Calculated properties

Task: estimate the r2SCAN result for BaCu2 [Fd-3m] (on the lattice of BaPd2).
Answer: density of states within about 0.2 eV of the Fermi level 0.329 states/eV per atom, Drude plasma energy (mean over directions) 2.376 eV and resistivity times mean free path, ρλ (mean over directions) 34.19 10⁻¹⁶ Ω m²